{"compound": "zinc oxide (ZnO)", "space_group": "#160", "method": "r2SCAN+D3(BJ)-ATM", "calculated smallest direct gap [eV]": 1.207, "measured": "ZnO (wurtzite, P63mc): band gap = 3.2 eV"}
{"compound": "AcOCl (100) surface", "space_group": "#129", "system": "t_film = 6.3 Å", "method": "hybrid DFT (HSE06)", "calculated smallest direct gap [eV]": 4.921}
{"compound": "strontium calcium zinc phosphide (SrCaZnP2)", "space_group": "#36", "method": "rev-vdW-DF2", "calculated smallest direct gap [eV]": 1.062}
{"compound": "zirconium sulfide (ZrS2)", "space_group": "#11", "system": "(100) face, t_film = 4.8 Å", "method": "r2SCAN+rVV10", "calculated smallest direct gap [eV]": 1.279}